AgCu2Sn4 (#166) by GGA-PBEsol (remark: without LO-TO splitting) -> top zone-centre optical mode 179 cm-1
GaAl3BSb5 (#160) by PET-MAD-S 1.6 (machine-learned potential) (remark: without LO-TO splitting) -> top zone-centre optical mode 525 cm-1